r²SCAN+U predicts that tetragonal Cs2V5O13 (I4mm, #107) has a calculated least direct gap of 1.49 eV and a calculated band gap with spin-orbit coupling of 1.46 eV.
r²SCAN+rVV10 gives Sc2SbTe (P63/mmc) a density of 5.57 g/cm³, an energy above competing phases of -15 meV/atom, a cohesive energy of 4.69 eV/atom and a states at Fermi level of 0.61 per eV per atom.